Calculated properties

With transition-state theory on rev-vdW-DF2//r2SCAN+rVV10, we obtain for the reaction Ru(tmm)(CO)3 → Ru(tmm)(CO)2* + CO* (Ru(tmm)(CO)3 = tricarbonyl(trimethylenemethane)ruthenium) at a full inhibitor layer of pentanenitrile (bound by BuCN → C5H8N* + ½ H2; 2.8 per nm²) on bare (100) face of TiN (1.78 nm² slab cell, gas phase at 10 Pa) (remark: not checked against measurements; from a constrained structure, not a true saddle; its electronic state is in doubt; the product can fall back, so it assumes a further step that takes 1 s; with estimated vibrations) a log10 of the net rate per site in s⁻¹, ignoring competing reactions (150 °C) of -13.4, a log10 of the net rate per site in s⁻¹, ignoring competing reactions (250 °C) of -13.4 and a log10 of the net rate per site in s⁻¹, ignoring competing reactions (350 °C) of -13.4.

With transition-state theory on rev-vdW-DF2//r2SCAN+rVV10, we obtain for the reaction [C4H9S]* + Mo(MeCp)(CO)2(NO) → MeCp* + [C4H9S]Mo(CO)2(NO) (Mo(MeCp)(CO)2(NO) = dicarbonyl(methylcyclopentadienyl)(nitrosyl)molybdenum) at a full inhibitor layer of butanethiol (bound by BuSH → C4H9S* + ½ H2; 6.1 per nm²) on bare W(110) slab (1.48 nm² slab cell, gas phase at 10 Pa) (remark: not checked against measurements; a structure isn't fully relaxed; an inhibitor lifts off the surface, over an unknown barrier; from a constrained structure, not a true saddle; includes a rearrangement of the surface; other bonds change too; the final products' energy is unknown; the top may be a constrained point on the way into the layer; with estimated vibrations) a log10 of the net rate per site in s⁻¹, ignoring competing reactions (150 °C) of -61.6, a log10 of the net rate per site in s⁻¹, ignoring competing reactions (250 °C) of -50.8 and a log10 of the net rate per site in s⁻¹, ignoring competing reactions (350 °C) of -43.5.

Calculations on the reaction C6H6N* + H2 → aniline + H* at a full inhibitor layer of aniline (bound by aniline → C6H6N* + H*; 1.4 per nm²) on dried amorphous SiO2, with strained, exposed Si and 1.4 free OH per nm² (1.45 nm² cell, gas at 10 Pa) with transition-state theory on HSE06-D3(BJ)//r2SCAN+rVV10 (remark: r2SCAN+rVV10 missed its lab check on layers' densities and losses; a higher saddle may lie on the way; a lower path may exist; one patch of a glass that a learned potential made; the slab has a lower form) yield a log10 of the net rate per site in s⁻¹, ignoring competing reactions (150 °C) of -24.2, a log10 of the net rate per site in s⁻¹, ignoring competing reactions (250 °C) of -19.0, a log10 of the net rate per site in s⁻¹, ignoring competing reactions (350 °C) of -15.5 and a log10 of the net rate per site in s⁻¹, ignoring competing reactions (450 °C) of -13.0.

Calculations on the reaction Ru(C5H5)* + H2 → RuH(C5H5)* + H* (with that H on an atom that held the fragment) on β-Si3N4(0001) with 6.0 OH and 6.0 NH per nm², carrying the product of O-H* + RuCp2 → O-Ru(C5H5)* + CpH (1.50 nm² slab cell, gas phase at 10 Pa) with transition-state theory on HSE06-D3(BJ)//r2SCAN+rVV10 (remark: not checked against measurements; a higher saddle may lie on the way; an unconfirmed saddle; from a constrained structure, not a true saddle; the product can fall back, so it assumes a further step that takes 1 s; the slab has a lower form) yield a log10 of the net rate per site in s⁻¹, ignoring competing reactions (150 °C) of -9.3, a log10 of the net rate per site in s⁻¹, ignoring competing reactions (250 °C) of -9.7, a log10 of the net rate per site in s⁻¹, ignoring competing reactions (350 °C) of -9.9 and a log10 of the net rate per site in s⁻¹, ignoring competing reactions (450 °C) of -10.1.

With transition-state theory on optB88-vdW//r2SCAN+rVV10, we obtain for the reaction O-H* + MoCl5 → O-MoCl4* + HCl at a full inhibitor layer of acetic acid (bound by AcOH + OH* → C2H3O2* + H2O; 4.1 per nm²), less one molecule per cell, on a-MoO$_3$ with 4.1 OH/nm² (Mo native oxide model) (1.46 nm² slab cell, gas phase at 10 Pa) (remark: not checked against measurements; a structure isn't fully relaxed; from a constrained structure, not a true saddle; one patch of a glass that a learned potential made; the products lie above the transition state; the reference layer relaxed to a lower form; with estimated vibrations) a log10 of the net rate per site in s⁻¹, ignoring competing reactions (250 °C) of 3.8, a log10 of the net rate per site in s⁻¹, ignoring competing reactions (400 °C) of 3.4 and a log10 of the net rate per site in s⁻¹, ignoring competing reactions (550 °C) of 2.9.

Calculations on the reaction [C6H5N]H* + HfCl4 → [C6H5N]HfCl3* + HCl at a full inhibitor layer of aniline (bound by aniline → C6H6N* + H*; 1.7 per nm²), less one molecule per cell, on bare amorphous HfO2 (1.19 nm² cell, gas at 10 Pa) with transition-state theory on r2SCAN+rVV10 (remark: not checked against measurements; from a constrained structure, not a true saddle; one patch of a glass that a learned potential made; the reference layer relaxed to a lower form; the true top may be higher; with estimated vibrations) yield a log10 of the net rate per site in s⁻¹, ignoring competing reactions (150 °C) of -9.1, a log10 of the net rate per site in s⁻¹, ignoring competing reactions (250 °C) of -4.9 and a log10 of the net rate per site in s⁻¹, ignoring competing reactions (350 °C) of -2.0.

Calculations on the reaction Mo(CO)6 → Mo(CO)5* + CO* at a full inhibitor layer of octylphosphonic acid (bound by OctPO3H2 → PC8H18O3* + ½ H2; 5.9 per nm²), less one molecule per cell, on bare Mo(110) slab (1.54 nm² slab cell, gas phase at 10 Pa) with transition-state theory on optB88-vdW//r2SCAN+rVV10 (remark: not checked against measurements; from a constrained structure, not a true saddle; other bonds change too; the final products' energy is unknown; the inhibitors move aside, over an unknown barrier; the reference layer relaxed to a lower form; the top may be a constrained point on the way into the layer; with estimated vibrations) yield a log10 of the net rate per site in s⁻¹, ignoring competing reactions (150 °C) of -53.4, a log10 of the net rate per site in s⁻¹, ignoring competing reactions (250 °C) of -43.9 and a log10 of the net rate per site in s⁻¹, ignoring competing reactions (350 °C) of -37.4.

With transition-state theory on HSE06-D3(BJ)//r2SCAN+rVV10, we obtain for the reaction O-H* + MoCl5 → O-MoCl4* + HCl at a full inhibitor layer of acetic acid (bound by AcOH + OH* → C2H3O2* + H2O; 3.4 per nm²) on OH-terminated a-WO$_3$ (4.1 OH/nm²) as a model for tungsten native oxide (1.46 nm² slab cell, gas phase at 10 Pa) (remark: not checked against measurements; a product has no bond to the surface, and might desorb; a surface atom is drawn up, over an unknown barrier; an unconfirmed saddle; its electronic state is in doubt; may be too low, as electrons probably enter the slab's coarsely sampled conduction band; one patch of a glass that a learned potential made; with estimated vibrations) a log10 of the net rate per site in s⁻¹, ignoring competing reactions (250 °C) of -8.8, a log10 of the net rate per site in s⁻¹, ignoring competing reactions (400 °C) of -6.9 and a log10 of the net rate per site in s⁻¹, ignoring competing reactions (550 °C) of -5.7.

With transition-state theory on r2SCAN+rVV10, we obtain for the reaction [C4H9S]* + MoCl5 → Cl* + [C4H9S]MoCl4 at a full inhibitor layer of butanethiol (bound by BuSH → C4H9S* + ½ H2; 5.6 per nm²), less one molecule per cell, on bare Cu(110) slab (1.08 nm² slab cell, gas phase at 10 Pa) (remark: not checked against measurements; from a constrained structure, not a true saddle; the adsorbed precursor is ionized, so this holds only at about one per cell; the top may be a constrained point on the way into the layer; with estimated vibrations) a log10 of the net rate per site in s⁻¹, ignoring competing reactions (250 °C) of -8.4, a log10 of the net rate per site in s⁻¹, ignoring competing reactions (400 °C) of -2.2 and a log10 of the net rate per site in s⁻¹, ignoring competing reactions (550 °C) of 1.7.

Calculations on the reaction [C4H9S]* + HfCl4 → Cl* + [C4H9S]HfCl3 at a full inhibitor layer of butanethiol (bound by BuSH + OH* → C4H9S* + H2O; 5.8 per nm²) on hydroxylated h-La$_2$O$_3$(0001) with 10.0 OH nm⁻² (1.20 nm² slab cell, gas phase at 10 Pa) with transition-state theory on optB88-vdW//r2SCAN+rVV10 (remark: not checked against measurements; a higher saddle may lie on the way; from a constrained structure, not a true saddle; other bonds change too; the slab has a lower form; the surface has many forms, and lower ones may exist; with estimated vibrations) yield a log10 of the net rate per site in s⁻¹, ignoring competing reactions (150 °C) of -26.6, a log10 of the net rate per site in s⁻¹, ignoring competing reactions (250 °C) of -21.9 and a log10 of the net rate per site in s⁻¹, ignoring competing reactions (350 °C) of -18.8.

Calculations on the reaction C5H14NSi* → CH2* + C4H12NSi* at a full inhibitor layer of (dimethylamino)trimethylsilane (bound by SiMe3(NMe2) → SiC5H14N* + ½ H2; 0.9 per nm²) on bare NiSi(010) surface, indexed in Pnma with b as the shortest axis (1.13 nm² supercell) with transition-state theory on r2SCAN+rVV10 (remark: this method missed its lab check on layers' densities and losses; faster ways of decomposing weren't searched; the product can fall back, so it assumes a further step that takes 1 s; the products may lie far above their lowest places; the slab has a lower form; with estimated vibrations) yield a log10 of the net rate per site in s⁻¹, ignoring competing reactions (150 °C) of -12.7, a log10 of the net rate per site in s⁻¹, ignoring competing reactions (250 °C) of -10.3, a log10 of the net rate per site in s⁻¹, ignoring competing reactions (350 °C) of -8.7 and a log10 of the net rate per site in s⁻¹, ignoring competing reactions (450 °C) of -7.5.

With transition-state theory on HSE06-D3(BJ)//r2SCAN+rVV10, we obtain for the reaction [C2H3O2]* + MoO2(acac)2 → acac* + [C2H3O2]MoO2(acac)* (MoO2(acac)2 = bis(acetylacetonato)dioxomolybdenum) at a full inhibitor layer of acetic acid (bound by AcOH + OH* → C2H3O2* + H2O; 5.4 per nm²), less one molecule per cell, on a-Al$_2$O$_3$ (7.2 OH/nm²) (1.11 nm² slab cell, gas phase at 10 Pa) (remark: not checked against measurements; from a constrained structure, not a true saddle; one patch of a glass that a learned potential made; the product can fall back, so it assumes a further step that takes 1 s; the reference layer relaxed to a lower form; the slab has a lower form; with estimated vibrations) a log10 of the net rate per site in s⁻¹, ignoring competing reactions (150 °C) of -23.7, a log10 of the net rate per site in s⁻¹, ignoring competing reactions (250 °C) of -22.5 and a log10 of the net rate per site in s⁻¹, ignoring competing reactions (350 °C) of -21.7.